DFT results

We ran BEEF-vdW on NbMoIr2Co4 (No. 65) and found that its magnetic moment per atom is 0.15 Bohr magnetons per atom.